First-principles data

NaRbTa2S4 (space group P-3m1)
functional: DFT-PBEsol
volume: 18.8 Å³/atom

tetragonal Nb5In (space group P4/mmm, tetragonal), ε_biax = +1.2% in the (001) plane
functional: hybrid DFT (HSE06)
volume: 18.7 Å³/atom